Crystal  Symmetry  System  Functional  Remark  Result
chalcopyrite AgAlS2  -  Sm on Ag's site  r2SCAN with HSE06 band edges  -  number of unpaired non-4f electrons (q = +2) 0.00; number of unpaired non-4f electrons (q = +1) 1; number of unpaired non-4f electrons (q = 0) 0.00
Dy2OS2  P21/c, No. 14  magnesium dopant on a dysprosium site (Mg_Dy), site multiplicity 4, Wyckoff letter e, coordinates 0.08 0.14 0.32  r2SCAN with HSE06 band edges  further charges may be stable  number of unpaired non-4f electrons (q = 0) 1; number of unpaired non-4f electrons (q = -1) 0.00
HoTaO4  C2/c  Ta on Ho's site  r2SCAN with HSE06 band edges  further charges may be stable  number of unpaired non-4f electrons (q = +2) 0.00; number of unpaired non-4f electrons (q = +1) 1; number of unpaired non-4f electrons (q = -1) 1; number of unpaired non-4f electrons (q = -2) 2; number of unpaired non-4f electrons (q = -4) 0.00
Sm(IO3)3  P21/c, No. 14  Sm-site Mg  r2SCAN with HSE06 band edges  further charges may be stable  number of unpaired non-4f electrons (q = +3) 0.00; number of unpaired non-4f electrons (q = 0) 1; number of unpaired non-4f electrons (q = -1) 0.00
CaCuAs  P63/mmc, No. 194  terbium dopant on a calcium site (Tb_Ca)  r2SCAN with HSE06 band edges  -  number of unpaired non-4f electrons (q = +1) 0.00; number of unpaired non-4f electrons (q = 0) 1
SrSeO3  P21/m, No. 11  erbium dopant on a strontium site (Er_Sr)  r2SCAN with HSE06 band edges  -  number of unpaired non-4f electrons (q = +1) 0.00; number of unpaired non-4f electrons (q = 0) 1; number of unpaired non-4f electrons (q = -1) 0.00
Ca11Al14O32  C2, No. 5  samarium dopant on a calcium site (Sm_Ca), on the 4c site with fractional coordinates (0.13, 0.36, 0.39)  r2SCAN with HSE06 band edges  -  number of unpaired non-4f electrons (q = +1) 0.00; number of unpaired non-4f electrons (q = 0) 1
CrVO4-type InPO4  Cmcm  Nd on In's site  r2SCAN with HSE06 band edges  -  number of unpaired non-4f electrons (q = +1) 1; number of unpaired non-4f electrons (q = 0) 0.00